DFT results

When IrSiAs₃ [No. 4] is calculated with r2SCAN, the low-frequency dielectric constant is 21.2. When NbON [I41md] is calculated with r2SCAN, the low-frequency dielectric constant is 63.4.